First-principles data

| Compound | Space group | Theory | Volume [Å³ per atom] |
|---|---|---|---|
| Cu2BaSb2Se6 | P-1 | HSE | 32.6 |
| LaNiSiN | P4/nmm | r²SCAN+rVV10 | 15.1 |
| MoPtNi2 | I-4m2 | r²SCAN | 12.8 |
| Zn6CaGe2 | P4/mmm | HSE | 17.6 |
| AlCr4 | I4/m | PET-OMat-S (machine-learned potential) | 12.0 |
| ZnBeSe2 | Pmc2_1 | MACE-MPA-0 (machine-learned potential) | 20.6 |
| RhZrSc4 | C2/m | GGA-PBEsol | 20.8 |
| BiNiZr | Cmcm | r²SCAN+D3(BJ) | 21.8 |